r²SCAN+D3(BJ)-ATM predicts that a 2D form of IrSnSe<sub>4</sub> (space group C2/m, No. 12) (2 layers) has a density of states within about 0.2 eV of the Fermi energy of 0.619 states/eV per atom. DFT-r2SCAN gives a (001)-oriented surface of CrIr<sub>2</sub> (space group Cmcm, No. 63) (8.5 Å film) a density of states within about 0.2 eV of the Fermi energy of 1.093 states/eV per atom. DFT-PBEsol gives La<sub>2</sub>AsSe (space group I4<sub>1</sub>/amd, No. 141) a density of states within about 0.2 eV of the Fermi energy of 0.402 states/eV per atom, a Voigt–Reuss–Hill shear modulus of 41.29 GPa, a Hill Young's modulus E<sub>H</sub> of 104.7 GPa, an elastic constant C<sub>11</sub> of 186.9 GPa, an elastic constant C<sub>12</sub> of 19.91 GPa and an elastic constant C<sub>13</sub> of 20.11 GPa. DFT-r2SCAN predicts that a (100)-oriented surface of Cu<sub>3</sub>SbTe<sub>4</sub> (space group I-42m, No. 121) (6.0 Å film) has a density of states within about 0.2 eV of the Fermi energy of 0.501 states/eV per atom.